Computed values

When Co2C (space group Pnnm) (-2.4% uniaxial strain along [100]) is calculated with LDA, the density of states within about 0.2 eV of the Fermi energy is 0.888 states/eV per atom.
We ran optB86b-vdW on AuCd2GaO4 (space group I-42m) and found that its density of states within about 0.2 eV of the Fermi energy is 0.331 states/eV per atom.
When Sr2Au (space group Pnnm) is calculated with HSE06, the density of states within about 0.2 eV of the Fermi energy is 0.550 states/eV per atom.
We ran HSE06 on ZrTi2VN4 (space group R3m) and found that its density of states within about 0.2 eV of the Fermi energy is 0.386 states/eV per atom.
When Hf4AgZn (space group P4/mmm) is calculated with LDA, the density of states within about 0.2 eV of the Fermi energy is 0.686 states/eV per atom.
When Zr2TiNb6 (space group Fmmm) (at p = 9 GPa) is calculated with LDA, the density of states within about 0.2 eV of the Fermi energy is 1.555 states/eV per atom.
We ran rMS-RPBEl on CoNiB2 (space group Amm2) and found that its density of states within about 0.2 eV of the Fermi energy is 0.484 states/eV per atom and its Fermi-surface average of vF is 3.535 10⁵ m/s.
When Ti2AlN MAX phase (+1% biaxial strain in (0001), no Poisson relaxation) is calculated with r²SCAN, the density of states within about 0.2 eV of the Fermi energy is 0.460 states/eV per atom, the ΔE vs. the undeformed cell is 3.233 meV per atom and the mean in-plane stress (negative in compression) is 3.908 GPa.
We ran r2SCAN+rVV10 on Ni2Ge (space group P63/mmc) (+1% biaxial strain in the (11-20) plane, other dimensions held) and found that its density of states within about 0.2 eV of the Fermi energy is 0.594 states/eV per atom, its ΔE vs. the undeformed cell is 3.055 meV per atom and its mean in-plane stress (negative in compression) is 4.048 GPa.
We ran r2SCAN+SOC on ditungsten nitride (space group Pnnm) and found that its density of states within about 0.2 eV of the Fermi energy is 0.531 states/eV per atom.
We ran r2SCAN+D4 on La2CdCuSi2 (space group P-6m2) and found that its density of states within about 0.2 eV of the Fermi energy is 0.726 states/eV per atom.
We ran r²SCAN on L12 MnNi3 and found that its density of states within about 0.2 eV of the Fermi energy is 0.475 states/eV per atom, its Fermi-surface average of vF is 4.205 10⁵ m/s, its spin polarisation of the electronic states near the Fermi level is -30.11 % and its max. atomic spin moment ms is 3.615 μB. Experiment gives it an ordered moment of 3.15 μB (for Mn, atomically ordered alloy, approximate value).